{"formula": "MgPtPdAu", "sg": "Pmmm, no. 47", "xc": "rev-vdW-DF2", "DOS within ~0.4 eV of EF [states/eV per atom]": 0.629}
{"formula": "AgCu9 (100)", "sg": "Cmmm, no. 65", "case": "7.3 Å film", "xc": "PBEsol", "surface energy σ [J m-2]": 1.70}
{"formula": "HfTi6Sn4", "sg": "R-3m, no. 166", "case": "Ti_{Hf}× center, 44-atom cell, from the pure elements", "xc": "PBEsol", "defect formation enthalpy ΔHf [eV]": 0.42}
{"formula": "L12 VRh3", "case": "Mo_{Rh} center, 1 in 24", "xc": "r2SCAN+SOC", "DOS within ~0.4 eV of EF [states/eV per atom]": 0.716}
{"formula": "Mg3Ga (111)", "sg": "Pm-3m, no. 221", "case": "10.0 Å film", "xc": "r2SCAN", "electron work function [eV]": 3.85}
{"formula": "InGa7P5As3", "sg": "Pm, no. 6", "case": "O_{i}× center, 32-atom cell, from the pure elements", "xc": "PBEsol+D3(BJ)", "remark": "doubtful: it includes the strain energy of another functional's geometry", "defect formation enthalpy ΔHf [eV]": -1.23}
{"formula": "CdZnS2 (110)", "sg": "I-42d, no. 122", "case": "6.0 Å film", "xc": "PBEsol", "calculated direct band gap [eV]": 2.032}
{"formula": "KGa3", "sg": "F222, no. 22", "case": "Hg_{Ga} center (6-fold site), 1 in 18", "xc": "PBEsol", "substitution energy [eV]": 0.04}
{"formula": "ZrTa2Nb3", "sg": "P4/mmm, no. 123", "xc": "r2SCAN+SOC", "DOS within ~0.4 eV of EF [states/eV per atom]": 1.390}
{"formula": "Cr3Si-type Ti3Pt", "case": "Pd_{Pt} center, 1 in 8", "xc": "HSEsol", "DOS within ~0.4 eV of EF [states/eV per atom]": 0.835}
{"formula": "Ba3WO5Cl2", "sg": "P21/m, no. 11", "case": "Cu_{i}× center, 44-atom cell", "xc": "PBEsol", "remark": "doubtful: it relaxed to a cell whose proportions differ from the given one's by over 8%", "M_tot per cell [μ_B]": 1, "maximum spin magnetic moment on a single atom [μ_B]": 0.289}
{"formula": "Zn2OS", "sg": "I-42d, no. 122", "xc": "PBEsol", "formation energy from the elements [eV atom⁻¹]": -1.09}
{"formula": "BaIn (010)", "sg": "Cmcm, no. 63", "case": "12.4 Å film", "xc": "PBEsol", "surface energy σ [J m-2]": 0.40}
{"formula": "MoNi2Cu", "sg": "P4/mmm, no. 123", "xc": "HISS", "DOS within ~0.4 eV of EF [states/eV per atom]": 0.416}
{"formula": "TaS2", "sg": "R-3m", "case": "O substituting for S (site 1 of 2), 1 in 16", "xc": "r2SCAN", "remark": "doubtful: it includes the strain energy of another functional's geometry", "substitution energy [eV]": -1.80}
{"formula": "ScPd6Ge2", "sg": "P-62m, no. 189", "xc": "LDA", "DOS within ~0.4 eV of EF [states/eV per atom]": 0.342}
{"formula": "FrK2CrO4 (100)", "sg": "I-42m, no. 121", "case": "12.7 Å film", "xc": "r2SCAN", "net magnetic moment μ [μB per atom]": 0.12}
{"formula": "Ta5MoIr6", "sg": "Pm, no. 6", "xc": "r2SCAN", "formation energy from the elements [eV atom⁻¹]": -0.60}
{"formula": "Mo2Se3Te", "sg": "P2/m, no. 10", "xc": "r2SCAN+D3(BJ)", "formation energy from the elements [eV atom⁻¹]": -0.63}
{"formula": "Al2Mo4W", "sg": "R3m", "xc": "HSE06", "formation energy from the elements [eV atom⁻¹]": -0.05}
{"formula": "Ga6PAs5", "sg": "Pm", "case": "Sn substituting for Ga (site 3 of 6), 1 in 12", "xc": "PET-OMAD-S (machine-learned potential)", "substitution energy [eV]": 0.82}
{"formula": "MoCo5 (10-10)", "sg": "P-62m, no. 189", "case": "11.3 Å film", "xc": "PBEsol", "electron work function [eV]": 4.61}
{"formula": "Ti4TaAl5", "sg": "P4/mmm", "case": "Ga substituting for Al (site 2 of 3), 1 in 20", "xc": "PET-OMAD-S (machine-learned potential)", "substitution energy [eV]": -0.08}
{"formula": "Mg6SnO8", "sg": "Fm-3m", "case": "Ag substituting for Mg, 1 in 24", "xc": "PBEsol", "M_tot per cell [μ_B]": 1, "maximum spin magnetic moment on a single atom [μ_B]": 0.433}